Calculated properties

formula	system	theory	remark	defect-induced chemical shift of the carbon 1s binding energy (initial state, one atom, lower-valued of 2 environments at 2.8 Å from the defect centre) [eV]	initial-state C 1s core-level shift (CLS) in binding energy due to the defect for a single atom at 2.8 Å from its centre (higher in value of 2 inequivalent sites there) [eV]	defect-induced ΔEB(C 1s) (initial state, averaged over 2 atoms 3.0 Å from the defect center) [eV]	defect-induced ΔEB(Si 2p) (initial state, averaged over 3 atoms 3.2 Å from the defect center) [eV]	defect-induced ΔEB(C 1s) (initial state, averaged over 2 atoms 3.2 Å from the defect center) [eV]
nitrided SiO₂ layer on the basal faces of 4H-SiC	interstitial H (charge +1; 2.0 Å into the 4H-SiC from the interface at the Si face (0001) of 4H-SiC; nearest its centre are H at 0.0 Å, C at 1.1 Å and Si at 1.8 Å) in a stack	PBEsol on HSE06 geometries	atoms' shifts narrowly missed their lab check; one small model of the interface	0.44	0.67	0.40	0.46	0.39